Calculated properties

| formula | space group | functional | remark | heat of formation [eV per atom] |
|---|---|---|---|---|
| Fr2AuCl5 | P4/mmm | DFT-r2SCAN | doubtful: it relaxed to a cell whose proportions differ from the given one's by over 8% | -1.37 |